Calculated properties

With HSE06, we obtain for a gold atom occupying a hafnium lattice site in m-hafnium dioxide (charge +2, spin 1/2, about C1 symmetry, nucleus: Hf with 7 O at 2.02 to 2.24 Å, 2.15 Å from the atom with the most spin) (remark: the isotropic part lacks core polarization) a principal component of A(¹⁷⁷Hf) with the smallest absolute value of -16.9 MHz, a ¹⁷⁷Hf principal hyperfine coupling constant (middle by magnitude) of -18.1 MHz and a principal component of A(¹⁷⁷Hf) with the largest absolute value of -19.4 MHz.